With r²SCAN, we obtain for SnGeSi in C2/m, no. 12 ((100) biaxial strain, ε = -0.8%) a cell length a of 13.78 Å, a b-axis lattice constant of 4.113 Å, a unit-cell edge length c of 5.865 Å, a mass density of 4.829 g/cc, a nearest-neighbor distance averaged over all atoms of 2.466 Å and a smallest first-neighbour distance of tin of 2.600 Å. Calculations on LaRu2In2C in P4/mmm with HSE yield a formation energy from the elements of -0.3 eV/atom. With rVV10, we obtain for Li2H6PtO6 in P-3, no. 147 a volume per atom of 8 Å3/atom. Calculations on Na4AlInI6 in C2/m with GGA-PBEsol (remark: doubtful: it relaxed to a cell whose proportions differ from the given one's by over 8%) yield a mean electronic dielectric constant ε∞ of 5.294 and a directionally averaged long-wavelength refractive index of 2.301. With SevenNet-l3i5 (machine-learned potential), we obtain for SnCaAg2Se4 in I-42m, no. 121 a volume per atom of 30 Å3/atom. Calculations on PtBa3O4 in I4/mmm, no. 139 with HSE yield a volume per atom of 18 Å3/atom. With sX-LDA, we obtain for NiAs-type barium oxide ((11-20) biaxial strain, ε = -2%) a calculated minimum vertical band gap of 3.508 eV, a strain energy of 7.974 meV atom⁻¹ and a mean biaxial stress (tension positive) of -3.029 GPa. As measured, unstrained BaO (NaCl type, Fm-3m) has a smallest direct gap of 3.98 eV (single crystal, 2 K, direct gap at X point). With r²SCAN, we obtain for Ga2HgS2Se2 in C2, no. 5 ([100], [010] shear strain component = +1.5%) (remark: without LO-TO splitting) a highest phonon wavenumber at q = 0 (without LO–TO splitting) of 347 1/cm. Calculations on AlGa2As3 in P3m1, no. 156 with PET-MAD-S 1.6+D3(BJ) (machine-learned potential) yield a lattice thermal conductivity (κxx + κyy + κzz)/3 at 300 K of 35.50 W m⁻¹ K⁻¹, a κph(300 K) perpendicular to the c axis of 38.09 W m⁻¹ K⁻¹, a κL along the c axis at 300 K of 30.32 W m⁻¹ K⁻¹ and an average lattice thermal conductivity of the isotopically pure crystal at 300 K of 36.06 W m⁻¹ K⁻¹. With SOGGA11, we obtain for NiMnPt2Co4Cu4 in I4/mmm, no. 139 a volume per atom of 13 Å3/atom. Calculations on AlAu3 in Pm-3m with HSE yield a calculated energy band gap of 0.0 eV. Calculations on NbSi in Cmcm, no. 63 with SOGGA yield a near-Fermi-level density of states (DOS, window half-width ≈ 0.2 eV) of 0.547 states/eV per atom and a mean Fermi speed of 5.118 10⁵ m/s. With DFT-LDA, we obtain for InSbGeSe4 in R3m, no. 160 (remark: doubtful: it includes the strain energy of another functional's geometry) a formation energy from the elements of -0.3 eV/atom. With r²SCAN, we obtain for Ni7Au in Fm-3m, no. 225 a magnetic moment of 0.7 μB per atom. With r²SCAN, we obtain for MgNiCo2N in P4/mmm, no. 123 a lowest ω_opt(Γ) (< 0 if imaginary) of 170.1 1/cm. With AM05, we obtain for SnCa3Se4 in P4/mmm, no. 123 ((001) biaxial strain, ε∥ = -2.4%, ε⊥ = 0) a strain energy of 14.39 meV atom⁻¹ and a mean biaxial stress (tension positive) of -3.929 GPa. With GGA-PBEsol, we obtain for ZnCd2Te3 in P3m1, no. 156 ((0001) biaxial strain, ε = +1%) a lowest ω_opt(Γ) (< 0 if imaginary) of 27.20 1/cm. Calculations on Cd2MgBeTe4 in P-42m, no. 111 with r²SCAN (remark: without LO-TO splitting) yield a highest phonon wavenumber at q = 0 (without LO–TO splitting) of 389 1/cm. Calculations on hexagonal palladium silicide with GGA-PBEsol yield a near-Fermi-level density of states (DOS, window half-width ≈ 0.2 eV) of 0.199 states/eV per atom. Calculations on B2NP in I-42d, no. 122 with SOGGA11 yield a volume per atom of 8 Å3/atom. With r²SCAN, we obtain for RuZr2HfN4 in P-6m2, no. 187 a near-Fermi-level density of states (DOS, window half-width ≈ 0.2 eV) of 0.463 states/eV per atom. With rVV10, we obtain for Al3InSe4 in P63mc, no. 186 (at 1.5 GPa) a lowest ω_opt(Γ) (< 0 if imaginary) of 15.63 1/cm. With r2SCAN+SOC, we obtain for Co2LaSiGe in I4mm, no. 107 a near-Fermi-level density of states (DOS, window half-width ≈ 0.2 eV) of 0.656 states/eV per atom. With SCAN, we obtain for La2Se2HF in P-6m2, no. 187 a formation energy from the elements of -2.5 eV/atom.